Calculated properties

formula	system	theory	remark	result
In vacancy near the Al₂O₃/As-terminated In₀.₅Ga₀.₅As(001) interface	8.4 Å into the In0.5Ga0.5As from interface 2, the lower As-terminated (001) face of In0.5Ga0.5As against Al2O3, at a site bonded to 4 As	TASK	one site in one model; the same calculation in HSE06 missed its lab check	(-2/-3) charge transition level above the VBM of In₀.₅Ga₀.₅As 0.59 eV
Ga-vacancy defect near the interface of a pseudomorphically strained In₀.₅Ga₀.₅As epilayer on InP(001)	5.2 Å into the In0.5Ga0.5As from interface 1, at a site bonded to 4 As	HSE06 hybrid DFT	one site in one model; a metastable level; a broken-symmetry spin state; this method missed its lab check	(-1/-2) charge transition level above the VBM of In₀.₅Ga₀.₅As 0.23 eV; distance below the In₀.₅Ga₀.₅As CBM of the Fermi level at which charge states -1 and -2 have equal formation energy 0.29 eV; (-1/-2) charge transition level above the VBM of InP 0.69 eV; distance below the InP CBM of the Fermi level at which charge states -1 and -2 have equal formation energy 0.63 eV